DFT results

Cu2AgCo (11-20) (space group P-6m2), 5.2 Å thin film by r²SCAN → magnetic moment per atom 0.48 Bohr magnetons per atom